rhombohedral CaInF3 in R3m / r²SCAN / ΔH_f: -3.19 eV/atom
cubic Rh2MnAl in Fm-3m / r²SCAN / maximum local magnetic moment: 3.88 μ_B / saturation magnetic polarisation J_s: 0.00 T / spin polarization ratio at the Fermi energy (absolute value): 0.00 % / energy gain of the FM state over the most stable alternative spin configuration: -20 meV per magnetic atom